formula, space group, system, theory, remark, result
ordered GaSe₀.₅S₀.₅, -, "neutral S-on-Ga antisite defect (next to 1 Ga, 2 S and 1 Se) in a sheet, 32-atom cell", DFT-HSE06, -, calculated widest gap near the Fermi level 1.454 eV; calculated gap between filled and empty levels 1.318 eV; net spin moment of the cell 1 μB; largest spin moment on one atom 0.426 μB
orthorhombic CuGeO₃, "Pmma, no. 51", "Ni dopant on a Cu site, 1 in 6", N12, "not the ground state; doubtful: the moment doesn't fit the electron count, so bands are partly filled on this k-mesh", net spin moment of the cell 6.739 μB; largest spin moment on one atom 1.498 μB
orthorhombic La₄N₄STe₃Ti₂, "Amm2, no. 38", -, DFT-HSE06, -, mean distance from Te to its nearest neighbour 3.063 Å
cubic SrTiO3, Pm-3m, "neutral Li interstitial, 40-atom cell, from the pure elements", r2SCAN+D3(BJ)-ATM, doubtful: the cell's symmetry or starting geometry may have kept it from a lower structure, formation energy 0.87 eV
Sc6PtTe2, P-62m, -, PET-MAD-S 1.6 (machine-learned potential), -, bulk modulus 73 GPa
Au4Cu4Sn, I4/m, "(001) surface, 8.7 Å film", vdW-DF2, -, work function 5.01 eV
tetragonal Ni₂PdPtSi₂, "P4mm, no. 99", "neutral Si-on-Pt antisite defect, 24-atom cell", LAK, -, density of states within about 0.4 eV of the Fermi level 0.303 states/eV per atom
tetragonal Au₄Sc₅Zr, "P4/mmm, no. 123", "Ag dopant on an Au site (site 2 of 2), 1 in 16", r2SCAN+D3(BJ), -, substitution energy 1.10 eV